Calculated properties

Formula; Symmetry; Functional; Calculated electronic band gap [eV]
Ta3Nb2; C2/m; LDA; 0.00
triclinic AlGa2O6Sc; P1, No. 1; HSE06+D3(BJ)-ATM; 4.89